Q: What does TASK give for an O vacancy with added H near the interface of amorphous Al2O3 on bixbyite In2O3(001) (0.1 Å into the amorphous Al2O3 from interface 1) (remark: one site in one model; shallow levels aren't counted; the passivant doesn't stay bonded at the defect)?
A: The energetically favored charge state for a Fermi energy at the top of the bixbyite In2O3 valence band is 3 e and the stable defect charge at EF − E_VBM = Eg in bixbyite In2O3 is 1 e.